crystal; system; method; remark; ¹⁷O quadrupole coupling C_Q (eQV_zz/h) [MHz]
amorphous InGaZnO4 of low density (5.53 g/cm³); "O atom (bonded to 2 In, 1 Ga and 1 Zn; 3.07 Å from the defect) at interstitial H (charge -1; as a hydroxyl; nearest metals Zn at 2.4 Å, In at 2.5 Å, In at 2.5 Å, In at 2.6 Å and Ga at 2.9 Å)"; LAK on r2SCAN geometries; "such values missed their lab check; a learned potential made the glass; it may ionize in a larger cell; metals trap two of the electrons, and in HSE06 such forms are almost never as stable as charge +1"; -3.52